First-principles data

crystal; symmetry; method; electronic permittivity by r2SCAN
Cl2K4S3; No. 62; r2SCAN; 3.03
Ga2I4Sr; No. 12; r2SCAN; 5.64
ordered KBr0.5Cl2.5; No. 12; r2SCAN; 3.24
scheelite LuO4V; -; r2SCAN; 4.84
Br6Ca2Pb; No. 162; r2SCAN; 3.62
CaO5SiSn; No. 15; r2SCAN; 3.19
BO4Ta; No. 88; r2SCAN; 5.30
CsCuMoS4; I-4; r2SCAN; 5.35
CsNbO6W; No. 9; r2SCAN; 4.65
MgN2Zn2; No. 164; r2SCAN; 7.22
brannerite-type MgO6V2; -; r2SCAN; 4.92
HO4Rb2Ta; No. 8; r2SCAN; 3.41